Calculated properties

Compound & Symmetry & Functional & Remark & Energy of mixing from RuPd3Ge4 and RuPd3Si4 in the Pm structure [meV/atom] \\
\hline
monoclinic RuPd$_3$Si$_3$Ge & #6 & LDA & doubtful: it includes the strain energy of another functional's geometry & 12.10 \\
RuPd3SiGe3 & Pm & LDA & doubtful: it includes the strain energy of another functional's geometry & 8.308 \\